Calculated properties

formula, system, theory, remark, E°_red (vs. SHE) [V]
the aqueous half-reaction [VF(H2O)5]²⁺ + e⁻ ⇌ [VF(H2O)5]⁺, -, ωB97M-V/SMD//B3LYP-D4 with 12 explicit outer waters, the method's mean absolute error on like measurements is 0.19 V, -0.27
the aqueous half-reaction [MoO2F3(H2O)]⁻ + H⁺ + e⁻ ⇌ [MoOF3(OH)(H2O)]⁻, -, ωB97M-V/SMD//B3LYP-D4 with 12 explicit outer waters, the method's mean absolute error on like measurements is 0.19 V, 0.34
aqueous half-reaction [MoOF5]²⁻ + H⁺ + e⁻ ⇌ [MoF5(OH)]²⁻, -, ωB97M-V/SMD//B3LYP-D4 with no outer waters, this method missed its lab check; the method's mean absolute error on like measurements is 0.49 V, -0.22
the aqueous half-reaction [Cu(CHN4)(H2O)4]⁺ + e⁻ ⇌ [Cu(CHN4)(H2O)2] + 2 H2O, "ligand, in any protonation state: tetrazolate", r2SCAN-D4/SMD//B3LYP-D4 with 12 explicit outer waters, the method's mean absolute error on like measurements is 0.30 V, 0.10